Crystal & Space group & System & Method & Remark & Result \\
\hline
pair of identically oriented GaSe monolayers undergoing interlayer slip from AbbA BccB to AbbA CaaC stacking & - & at +4% biaxial strain, sites lettered from the bottom, anions in capitals & optB86b-vdW & not checked against measurements & lattice constant (fixed at the lone layer's with this strain) 3.924 Å; change in the electrostatic potential step (vacuum above minus below) 26.0 mV; switchable 2D polarization (half the magnitude of the change in the vertical dipole per area) 0.115 pC/m; 2D elastic constant C11 of one layer 54.8 N/m; 2D elastic constant C12 of one layer 8.3 N/m \\
LaAlO$_3$ (amorphous) & - & one He atom, at one cell's lowest site, centred 2.56 Å from the nearest atom of the undisturbed glass, closest contacts He to O 2.62 Å and He to O 2.62 Å & r2SCAN on r2SCAN+rVV10 geometries & not checked against measurements; a learned potential made the glass & solution energy (from the free gas, negative if bound) 0.23 eV \\
reaction [Sb(OH)$_4$]⁻(aq) + C$_6$H$_8$O$_7$(aq) ⇌ [Sb(C$_6$H$_4$O$_7$)(H$_2$O)$_2$]⁻(aq) + 2 H$_2$O & - & ligand, in any protonation state: citrate & ωB97M-V/SMD//B3LYP-D4 with no outer waters & not checked against measurements, and ωB97M-V/SMD's mean absolute error on binding constants is 9.3 log units & log10 of the equilibrium constant at 25 °C 14.7; standard Gibbs energy of reaction at 25 °C -83.8 kJ/mol \\
cubic cobalt disilicide & Fm$\bar{3}$m & added Pt atom, having taken the site of one Co, which it pushed off & RPBE & not checked against measurements; a lower pair with a displaced host atom isn't counted; probably only metastable against splitting into two defects & formation energy relative to that of Pt's most stable site (extreme Co-rich limit, where a native defect costs no energy) 0.20 eV; formation energy relative to that of Pt's most stable site (extreme Si-rich limit, where a native defect costs no energy) 1.11 eV; formation energy relative to that of Pt's most stable site (chemical potentials midway between their two extremes) 0.65 eV \\
(101) surface of α-cristobalite SiO$_2$ with 4.9 Q³ silanols/nm² & - & band of the antisymmetric Ru-C stretch of CH bonded to two C and Ru (one mode per cell) at the reacting site after the step O-H* + Ru(EtCp)(dmpd) → O-Ru(EtCp)* + Hdmpd (dmpd = 2,4-dimethylpentadienyl), 1.6 nm² cell & r2SCAN+rVV10 & not checked against measurements; the product may have lower forms & infrared intensity (per cell, field normal to the surface) 2.0 km/mol \\
Ti2AlN & P63/mmc & Zn on N's site & PBEsol on r2SCAN geometries & not checked against measurements & solution energy (against bulk Zn and N2) 7.66 eV \\
non-crystalline Ga-Zn oxide of metal composition Ga:Zn = 5:1 & - & Ga atom (bonded to 5 O; 3.51 Å from the defect) at interstitial H (charge -1; as H on metal; nearest metals Ga at 1.5 Å, Zn at 2.0 Å, Ga at 3.0 Å, Ga at 3.3 Å and Ga at 3.3 Å) & HSE06 on r2SCAN geometries & such values missed their lab check; a learned potential made the glass; usually not the lowest form at this charge; includes a lasting rearrangement of the glass & quadrupole coupling C_Q of ⁷¹Ga 7.7 MHz \\
non-crystalline In–Ga–Zn oxide with [In]:[Ga]:[Zn] = 1:3:2 & - & O atom (bonded to 1 In, 1 Ga and 1 Zn; to 1 In, 2 Ga and 1 Zn without the defect; 3.93 Å from the defect) at interstitial H (charge +1; as a hydroxyl; nearest metals Ga at 2.4 Å, Zn at 2.6 Å, Ga at 2.7 Å, Ga at 2.9 Å and Zn at 3.0 Å) & DFT (r2SCAN) & such values missed their lab check; a learned potential made the glass & quadrupole coupling C_Q of ¹⁷O 2.94 MHz; field-gradient asymmetry η 0.28 \\
monoclinic HfO2 & P21/c & Zr on Hf's site next to interstitial N, charge +2, spin 1/2, about C1 symmetry, nucleus: N with 2 O at 1.35 to 1.36 Å, 1 Zr at 2.40 Å and 3 Hf at 2.59 to 2.93 Å, part of the defect and with the most spin & DD-PBE0 on HSE06 geometries & - & isotropic ¹⁴N hyperfine coupling a 42.5 MHz; axial ¹⁴N hyperfine coupling b (A∥ = a + 2b) 42.4 MHz; quadrupole coupling eQVzz/h of ¹⁴N 5.16 MHz; net spin on the atom (in its Voronoi cell) 0.670 electrons \\
CH3CH2OH adsorbed on Mo(110) precovered with 8.0 Cl per nm² & - & 1.12 nm² cell & rev-vdW-DF2 & - & shortest bond from adsorbate O to surface Mo 2.20 Å; longest C-H bond length within the adsorbate 1.10 Å; C-C bond length within the adsorbate 1.51 Å; C-O bond length within the adsorbate 1.46 Å; O-H bond length within the adsorbate 1.00 Å \\
O interstitial at the SiO$_2$/Si$_{0.5}$Ge$_{0.5}$(001) interface (Si$_{0.5}$Ge$_{0.5}$ strained to Si) & - & 0.3 Å into the amorphous SiO2 from interface 1, bonded to 2 Si at charge 0, bonded to 2 Si at charge -2 & DFT (r2SCAN) & one site in one model; one charge is only metastable; its rebonding leaves an atom further out short of a bond; the same calculation in HSE06 missed its lab check & transition level above valence band of Si0.5Ge0.5 (0/-1) 2.93 eV; transition level above valence band of Si0.5Ge0.5 (0/-2) 1.68 eV \\
clean (0001) surface of ruthenium & - & loss peak (mostly the symmetric C-H stretch of CH2 bonded to C and three Ru) in the infrared difference spectrum (after less before, reacting groups only, field normal to the surface, 20 cm-1 line width) of the step ZnEt* → Zn* + Et* (earlier: ZnEt2 dissociates at its bond to Et), 1.0 nm² cell & r2SCAN+rVV10 & such values missed their lab check in r2SCAN+rVV10; the product may have lower forms & harmonic wavenumber 2369 cm-1 \\
non-crystalline Ga-Zn oxide of metal composition Ga:Zn = 2:1 & - & O atom (bonded to 1 Ga and 2 Zn at 1.82 to 1.94 Å), defect-free, quenched sample 5 & HSE06 on r2SCAN geometries & such values missed their lab check; a learned potential made the glass & quadrupole coupling C_Q of ¹⁷O 4.13 MHz \\
ferroelectric lithium metatantalate & - & Cd on the Li site & hybrid DFT (HSE06) & a further charge may be stable; this method missed its lab check & highest stable charge 1 e; lowest stable charge 0.00 e \\
rock-salt MgO with 2 Y in place of Mg and 1 vacant Mg site in a 16 f.u. cell & - & lowest arrangement found, stress-free, space group C2, pseudocubic axes a ≤ b ≤ c & r2SCAN+rVV10 & this method missed its lab check & soft-mode frequency along a 300 cm-1; soft-mode frequency along b 184 cm-1; soft-mode frequency along c 184 cm-1; soft-mode share of the ionic permittivity along a 0.14; soft-mode share of the ionic permittivity along b 0.14; soft-mode share of the ionic permittivity along c 0.14 \\
amorphous In-Ga-Zn oxide (In:Ga:Zn = 2:3:1) & - & O atom (bonded to 1 In, 1 Ga and 1 Zn at 1.82 to 2.09 Å), defect-free, quenched sample 5 & HSE06 on r2SCAN geometries & such values missed their lab check; a learned potential made the glass & quadrupole coupling C_Q of ¹⁷O 5.64 MHz \\
rutile tin(IV) oxide & P4$_2$/mnm & Ni on the Sn site, charge +1, spin 1/2, about C2v symmetry, nucleus: Sn with 6 O at 2.05 to 2.09 Å, 3.63 Å from the atom with the most spin, mean of 2 alike & PBEsol on HSE06 geometries & - & net spin on the atom (in its Voronoi cell) -0.001 electrons \\
Si(100)-(2×1), with one H on each dimer atom, then modified (added HF: 2.5 per nm²) & - & recoil ejection of H from the surface, kick along the outward normal to the H atom, which has 1 H-Si bond to the surface and lies 0.31 Å below the highest atom, 1.18 nm² cell at 0 K & RPBE on r2SCAN geometries & the same calculation in r2SCAN missed its lab check on differences between elements' cohesive energies & frozen-atom removal energy (to take neutral H far away with every atom frozen) 3.34 eV \\
a C dangling bond (backed by three Si) near the interface of SiO2 on 4H-SiC(1-100) & - & 1.2 Å into the 4H-SiC from interface 2, total charge 0, reaction: C• + H2 → C-H + H & hybrid DFT (HSE06) & one path at one site in one model; this method missed its lab check & forward barrier 0.77 eV; reverse barrier 0.65 eV; reaction energy (final less initial state) 0.12 eV \\
w-aluminium nitride & - & Ir on the Al site, charge 0, spin 1, about C3v symmetry, nucleus: Al with 4 N at 1.88 to 1.91 Å, 3.21 Å from the atom with the most spin, mean of 3 alike & r2SCAN on HSE06 geometries & - & quadrupole coupling eQVzz/h of ²⁷Al 2.70 MHz; net spin on the atom (in its Voronoi cell) 0.005 electrons \\
non-crystalline In–Ga–Zn oxide with [In]:[Ga]:[Zn] = 5:1:3 & - & O atom (of a hydroxyl; neighbours Ga at 1.91 Å (which has 5 O), Zn at 2.00 Å (4 O), Zn at 2.10 Å (5 O); H at 1.102 Å; 1.1 Å from the defect) at interstitial H (charge -1; as a hydroxyl; nearest metals Ga at 2.3 Å, Zn at 2.4 Å, In at 2.7 Å, Zn at 2.8 Å and In at 2.9 Å) & LAK on r2SCAN geometries & such values missed their lab check; a learned potential made the glass; it may ionize in a larger cell; metals trap two of the electrons, and in HSE06 such forms are almost never as stable as charge +1; includes a lasting rearrangement of the glass & quadrupole coupling C_Q of ¹⁷O 2.92 MHz; field-gradient asymmetry η 0.37 \\
bare WC(0001), ending in W & - & ordered monolayer of the thiol C12H26S (R-SH → RS* + ½ H2, R = dodecyl), 5.47 molecules per nm², 2 per cell & optB88-vdW on rev-vdW-DF2 geometries & not checked against measurements & reaction energy per molecule (from the uncoated surface and the gas, negative if favourable) -3.47 eV \\
the gas-phase reaction Ti(OMe)3(OtBu) → Ti(OMe)3 + OtBu & - & - & a collision-limit estimate on PBE0-D3(BJ) & not checked against measurements & log10 of an upper bound on the high-pressure rate constant in s⁻¹ (200 °C) -22.4; log10 of an upper bound on the high-pressure rate constant in s⁻¹ (300 °C) -14.9; log10 of an upper bound on the high-pressure rate constant in s⁻¹ (400 °C) -9.7 \\
aqueous cleavage of the Ge-Si bond of Ge(OH)-Si at a corner of a ten-atom cage cut from silicon and capped with H, as on a (111) face, with Si elsewhere (a cluster model of SiGe) by HF2⁻ & - & 3 further explicit waters, etchant at 1 mol/L, direct path with no adduct & ωB97M-V/SMD//B3LYP-D4 & this method missed its lab check; the change with temperature is unreliable; a lower path may exist; ωB97M-V's barriers for Ge and SiGe are far above those from measured etch rates & Gibbs energy barrier at 80 °C (largest rise from the reactants or any minimum reached first) 155.0 kJ/mol; log10 of the Eyring rate per bond in s⁻¹ (80 °C, 1 mol/L of etchant) -10.1 \\
tungsten(IV) selenide & - & recoiling Se atom, 2H polytype, bonded to 3 W, 150-atom cell at 0 K, at r2SCAN+rVV10's lattice, kicked along [0.7 0.3 -1 0.48], 31° from pointing at a bonded neighbour, on a line that passes 0.9 Å from the Se atom 4.6 Å ahead, one trajectory after a recoil of 67.5 eV & r2SCAN molecular dynamics & - & distance of the struck atom from its site (at 698.21 fs) 3.07 Å; distance of the struck atom from its site (at 1039.66 fs) 3.22 Å; distance of the struck atom from its site (at 1561.57 fs) 3.39 Å \\
Si/θ-CuAl$_2$(101) (Al/Cu-terminated), atomic adlayer & - & 1.41 nm² cell & rev-vdW-DF2 & not checked against measurements; the surface itself rearranges & mean formation energy per adsorbate (12.8 per nm², against SiH4(g) and H2(g)) -0.05 eV; mean formation energy per adsorbate (14.9 per nm², against SiH4(g) and H2(g)) -0.04 eV \\
anatase titanium(IV) oxide & I4$_1$/amd & vanadium on the Ti site, net spin 0 μB at charge +1 and 1 μB at charge 0 & DD-r2SCAN & - & mass-weighted displacement ΔQ between the charge states (+1/0) 1.95 amu^½ Å; largest displacement of an atom between the charge states (+1/0) 0.15 Å \\
gaseous Se(OH)(OEt) & - & name: ethoxo(hydroxo)selenium & ωB97M-V//ωB97X-D3(BJ) & - & Se 4p share of the extra electron's orbital in the relaxed anion 58 %; O 2p share of the extra electron's orbital in the relaxed anion 36 % \\
free-standing ZnO(110) film, zinc blende (F-43m), 10 cation layers & - & indexed on a 4.5 × 4.5 × 4.5 Å cell, 2×2 cell, with 6 H2O taken up on each face per 58 Å² cell & one-shot HSE06 on r2SCAN+rVV10 orbitals and geometries & this method missed its lab check; sensitive to the arrangement of H; the k-mesh can miss a band edge & ionisation energy (from the bulk band edge, mean of both faces) 6.25 eV \\
amorphous Nb2O5 & - & reaction Nb-O + NH3 → Nb-NH2 + H-O of one molecule with one Nb-O bond, at one 2 Å bond picked as typical, with the attacked Nb bonded to 6 O, and the leaving O to 2 Nb at an angle of 148° to the bond & PBE0-D3(BJ) on r2SCAN+rVV10 geometries & barely checked against measurements; a learned potential made the glass; other bonds change too; probably about 0.2 eV too low, to judge by coupled cluster on molecules; the search is unsure in glasses with a metal; includes the molecule's move from another atom, where it may react more easily; the attacked bond doesn't fully break & activation barrier (from the molecule's lowest state beside the bond) 2.47 eV \\
isolated THF adduct TiCl$_4$(thf) with one Cl atom split off to give TiCl$_3$(thf) & - & thf: tetrahydrofuran & r2SCAN-D4//ωB97X-D3(BJ) & not checked against measurements & bond dissociation energy at 0 K 3.50 eV \\
aqueous conversion of [Co(NO3)2(H2O)4]⁺ (octahedral, singlet, ligand bound by 2 O) to [Co(NO3)2(H2O)3]⁺ (pentagonal bipyramidal, quintet, ligand bound by 4 O) & - & balanced by liquid water; ligand, in any protonation state: nitrate & r2SCAN-D4/SMD//B3LYP-D4 with no outer waters & not checked against measurements & standard Gibbs energy change at 25 °C 13.3 kJ/mol \\